amorphous InGaZnO4, In atom (neighbours O at 2.11, 2.12, 2.17, 2.18, 2.24 and 2.51 Å; nearest metal Ga at 3.08 Å; 5.15 Å from the defect) at an O vacancy holding one H (charge 0; as H on metal; the missing O was bonded to 2 Ga and 1 Zn; nearest metals Zn at 1.8 Å, Ga at 1.9 Å, Ga at 1.9 Å, Zn at 3.2 Å and In at 3.3 Å) / LAK on r2SCAN geometries (remark: not checked against measurements; a learned potential made the glass; it may ionize in a larger cell; the isotropic part lacks core polarization; this form is never the stable one in HSE06) / isotropic hyperfine parameter a for In-115: 198 MHz / ¹¹⁵In A-tensor principal value (smallest by absolute value): 194 MHz / second-strongest principal hyperfine coupling to the indium-115 nucleus: 194 MHz / ¹¹⁵In A-tensor principal value (largest by absolute value): 207 MHz
the reaction CHCCCH* → CHCCC* + H* on Mo(110) / harmonic transition-state theory on RPBE//rev-vdW-DF2 / log10 k_fwd (s⁻¹) at 200 °C: 4.5 / log10 k_fwd (s⁻¹) at 300 °C: 6.0 / log10 k_fwd (s⁻¹) at 400 °C: 7.1 / log10 of the reverse rate constant in s⁻¹ at 300 °C, per site at unit coverages: 4.0 / log₁₀ of the surface reaction probability per collision from the gas phase at 300 °C: 0.0
free pair of neutral lead and bismuth atoms, lowest of the calculated electronic states / scalar-relativistic r2SCAN / ε_HOMO(R = 1.6 Å): -4.40 eV / ε_HOMO(R = 1.8 Å): -4.98 eV / ε_HOMO(R = 2 Å): -5.46 eV / ε_HOMO(R = 2.2 Å): -5.55 eV / ε_HOMO(R = 2.4 Å): -5.25 eV / ε_HOMO(R = 2.6 Å): -4.96 eV
one S atom replacing one Si atom 1.4 Å under the Si-terminated (111) face of NiSi2 / rev-vdW-DF2 (remark: metastable, as the impurity lies lower away from the site) / signed vertical distance of S above the clean slab's top atoms: -1.39 angstrom / off-site displacement of S: 0.05 angstrom / nearest-neighbor S–Ni distance: 2.34 angstrom / nearest-neighbor S–Si distance: 2.71 angstrom / net charge on sulfur (Bader partitioning): -0.55 e / maximum host-atom displacement: 0.10 angstrom